Simulation summary

We ran r2SCAN on r2SCAN+rVV10 geometries on a C atom (in C4H11N2Sb; bonded to 3 H and N; C-N 1.45 Å) of the adsorbed product of the step O-Sb(NMe2)2* + H → O-Sb(NMe2)(NMeCH2)* + H2 (earlier: Sb(NMe2)3 binds at O-H and loses NMe2 as HNMe2) on hydroxylated α-cristobalite SiO2(101) (single silanols, 4.9 OH/nm²) (at a coverage of 0.61/nm²) (remark: the product may have lower forms; less sure, as electrons probably drifted into a level that the hole pulls down) and found that its final-state partial charge on C from Bader analysis, including the charge of the core hole is -0.73 e and its adsorbate Bader electron gain in the core-hole state (overstates charge transfer) is 0.10.